Simulation summary

| compound | case | method | remark | Ga 2p3/2 BE (vs. E_vac of the adsorbate-free surface, one-point calibration to experiment) [eV] |
|---|---|---|---|---|
| bare (010) β-Ga2O3 | surface Ga atom (bonded to 5 O; 1.8 Å below the adsorbate-free surface's top heavy atom) beside reacted WF6 (split into F5W (on Ga and O) and F (on Ga)), coverage 0.73 per nm² | PBEsol ΔSCF on r2SCAN+rVV10 geometries | its lab check passed, but had no case like this; the surface is metastable, as it has a lower form; its calibration, in a metal, may not carry over; other products may be lower | 1123.26 |
| clean GaN(10-10) surface | surface Ga atom (bonded to 3 N, and to F of the adsorbate; 0.1 Å below the adsorbate-free surface's top heavy atom; one of 2 alike) beside the adsorbed product of the step WF6 → WF5* + F*, coverage 1.01 per nm² | r2SCAN ΔSCF on r2SCAN+rVV10 geometries | its lab check passed, but had no case like this; its calibration, in a metal, may not carry over; the product may have lower forms | 1122.07 |